First-principles data

We ran DD-PBE0 on NaInRuH₆ (space group P312) and found that its theoretical lowest direct bandgap is 3.841 eV.
When Sc₃AlN₄ (space group Pm-3m) (+4.5% biaxial strain in the (001) plane, other dimensions held) is calculated with DFT-PBEsol, the theoretical lowest direct bandgap is 0.315 eV.
When ScAsO₄ (space group Cmmm) is calculated with DFT (LDA), the theoretical lowest direct bandgap is 0.631 eV.
We ran DFT-HSE06 on Mg₆GeO₈ (space group Fm-3m) (at 12 GPa) and found that its theoretical lowest direct bandgap is 6.703 eV.
When NaLiTa₂S₄ (space group P-3m1) is calculated with DFT-HSE06, the theoretical lowest direct bandgap is 2.040 eV.
When 2H-SiC (space group P6₃mc) (+1% uniaxial strain along [11-20]) is calculated with LDA (VWN), the theoretical lowest direct bandgap is 3.779 eV. Experiment gives unstrained SiC (cubic, F-43m) a smallest direct gap of 6.0 eV (300 K).
When Zn₄SSe₃ (space group Cm) (-0.5% biaxial strain in the (001) plane) is calculated with B1WC, the theoretical lowest direct bandgap is 2.384 eV.
We ran HISS+SOC on Lu2S3 (space group C2/c) and found that its theoretical lowest direct bandgap is 3.130 eV.
When gamma-H₄NBr (space group P4/nmm) (+1.5% uniaxial strain along [100], other dimensions held) is calculated with B3LYP, the theoretical lowest direct bandgap is 5.836 eV.
We ran DFT-HSE06 on FrKAg₂Te₂ (space group P-3m1) and found that its theoretical lowest direct bandgap is 1.207 eV and its directionally averaged hole effective mass (harmonic mean) is 0.213 mₑ.
When TaPtGa (space group F-43m) is calculated with MS2, the theoretical lowest direct bandgap is 1.010 eV.
We ran HSEsol on Zn₂InPN₄ (space group I-4) (on the lattice of Zn2GaPN4) and found that its theoretical lowest direct bandgap is 3.841 eV.